Crystal  Symmetry  Functional  Result
CaAuBr4  #14  r2SCAN+rVV10  Au-site μ_spin magnitude (incl. SOC) 0.37 μ_B
Fr2PuO3  Cmc21  r2SCAN+rVV10  Pu-site μ_spin magnitude (incl. SOC) 3.05 μ_B
Li2MgHgF8  Cmmm  r²SCAN  Hg-site μ_spin magnitude (incl. SOC) 0.52 μ_B
Cs2CuPu3O12  #2  r2SCAN+U  Cu-site μ_spin magnitude (incl. SOC) 0.59 μ_B; total spin moment (SOC included) 4.79 μB per formula unit